First-principles data

surface reaction Rh(CH₂CHCH₂)* → Rh(CH₂CHCH)* + H* on the Si-terminated MnP-type RhSi(011) surface (axes b < a < c)
functional: rev-vdW-DF2
remark: the barrier may be too low, as DFT didn't follow the whole path
C-H distance in the transition state (breaking bond): 1.62 Å
magnitude of the transition state's imaginary frequency (rigid slab): 751 cm-1
net Bader charge on the adsorbate in the transition state: -1.00 e
zero-point correction to the forward barrier: -0.15 eV

formation of cyclo[CH₂CH₂CH₂CH₂CH]* and H* from cyclo[CH₂CH₂CH₂CH₂CH₂]* on the Ir(111) facet
functional: rev-vdW-DF2
C-H distance in the transition state (breaking bond): 1.57 Å
magnitude of the transition state's imaginary frequency (rigid slab): 804 cm-1
net Bader charge on the adsorbate in the transition state: 0.10 e
zero-point correction to the forward barrier: -0.09 eV

conversion of adsorbed CH₃NC(CH₃)NC and adsorbed oxygen into adsorbed CH₂NC(CH₃)NC and adsorbed OH on Rh(111)
functional: rev-vdW-DF2
C-H distance in the transition state (breaking bond): 1.39 Å
H-O distance in the transition state (forming bond): 1.31 Å
magnitude of the transition state's imaginary frequency (rigid slab): 1543 cm-1
net Bader charge on the adsorbate in the transition state: -1.06 e
zero-point correction to the forward barrier: -0.17 eV

surface reaction C₂H₅_ads → C₂H₄_ads + H_ads on CoSi₂(110), Co/Si termination
functional: rev-vdW-DF2
remark: the barrier may be too low, as DFT didn't follow the whole path
C-H distance in the transition state (breaking bond): 1.58 Å
magnitude of the transition state's imaginary frequency (rigid slab): 744 cm-1
net Bader charge on the adsorbate in the transition state: -0.34 e
zero-point correction to the forward barrier: -0.13 eV

decomposition of surface-bound CH₃N(CH₃)CH₂CN(CH₃)CH₃ to surface-bound CH₃N(CH₂)CH₂CN(CH₃)CH₃ and hydrogen adatom on Co(0001)
functional: rev-vdW-DF2
C-H distance in the transition state (breaking bond): 1.50 Å
magnitude of the transition state's imaginary frequency (rigid slab): 961 cm-1
net Bader charge on the adsorbate in the transition state: -0.58 e
zero-point correction to the forward barrier: -0.18 eV

the reaction CH2NH2* → CHNH2* + H* on Mo(110)
functional: rev-vdW-DF2
C-H distance in the transition state (breaking bond): 1.62 Å
magnitude of the transition state's imaginary frequency (rigid slab): 944 cm-1
net Bader charge on the adsorbate in the transition state: -0.68 e
zero-point correction to the forward barrier: -0.16 eV

bond cleavage in CH₂CH* yielding CH₂C* + H* on ε-TaN(101̄1) terminated by N atoms
functional: rev-vdW-DF2
C-H distance in the transition state (breaking bond): 1.82 Å
magnitude of the transition state's imaginary frequency (rigid slab): 558 cm-1
net Bader charge on the adsorbate in the transition state: -1.24 e
zero-point correction to the forward barrier: -0.13 eV

decomposition of surface-bound CH₂CC to surface-bound CHCC and hydrogen adatom on Cu(111)
functional: rev-vdW-DF2
C-H distance in the transition state (breaking bond): 1.76 Å
magnitude of the transition state's imaginary frequency (rigid slab): 1022 cm-1
net Bader charge on the adsorbate in the transition state: -0.96 e
zero-point correction to the forward barrier: -0.18 eV

elementary step cyclo[CH₂CH₂CH₂CH₂CH]* → cyclo[CH₂CH₂CH₂CHCH]* + H* on the Ni/Si-terminated NiSi(111) surface
functional: rev-vdW-DF2
C-H distance in the transition state (breaking bond): 1.99 Å
magnitude of the transition state's imaginary frequency (rigid slab): 403 cm-1
net Bader charge on the adsorbate in the transition state: -0.73 e
zero-point correction to the forward barrier: -0.18 eV

decomposition of surface-bound CH₂CHC to surface-bound CHCHC and hydrogen adatom on Ru(0001)
functional: rev-vdW-DF2
C-H distance in the transition state (breaking bond): 1.59 Å
magnitude of the transition state's imaginary frequency (rigid slab): 820 cm-1
net Bader charge on the adsorbate in the transition state: -0.77 e
zero-point correction to the forward barrier: -0.13 eV

formation of cyclo[C(CH₂)CCHCHCH]* and H* from cyclo[C(CH₂)CHCHCHCH]* on the Pt(111) facet
functional: rev-vdW-DF2
C-H distance in the transition state (breaking bond): 1.69 Å
magnitude of the transition state's imaginary frequency (rigid slab): 796 cm-1
net Bader charge on the adsorbate in the transition state: 0.05 e
zero-point correction to the forward barrier: -0.17 eV

the reaction CH3* → CH2* + H* on Al-terminated RuAl(100) precovered with 7.4 CH3 per nm², 1.07 nm² cell
functional: rev-vdW-DF2
C-H distance in the transition state (breaking bond): 1.50 Å
magnitude of the transition state's imaginary frequency (rigid slab): 1284 cm-1
net Bader charge on the adsorbate in the transition state: -1.13 e
zero-point correction to the forward barrier: -0.19 eV